Computed values

Calculations on NaBiFe$_2$O$_5$ (P4/mmm) with r2SCAN+U yield a magnetic moment of 0.0 μB per atom. With r2SCAN+U, we obtain for NiFe$_2$TcO$_6$ (Pc) a magnetic moment of 0.5 μB per atom.